{"compound": "Li4Be2GeSi", "space_group": "P-6m2", "method": "isotropic Eliashberg theory in r2SCAN", "Tc obtained from the isotropic Eliashberg equations with the r²SCAN functional [K]": 0.0}